DFT results

compound; system; theory; ρ [g/cm^3]; lattice constant along the unique axis [angstrom]; Γ-point frequency of the lowest optical branch [cm^-1]
GeCl4 crystal; P21/c phase, molecular solid, 4 formula units in each primitive cell; rev-vdW-DF2; 2.458; 6.402; 32